Calculated properties

an O vacancy with added N near the interface of monoclinic HfO2(001) on amorphous SiO2 (0.2 Å into the monoclinic HfO2 from interface 1) was studied in TASK (remark: one site in one model; a metastable level in HSE06; the same calculation in HSE06 missed its lab check), where its transition level above valence band of monoclinic HfO2 (0/-1) equals 1.56 eV.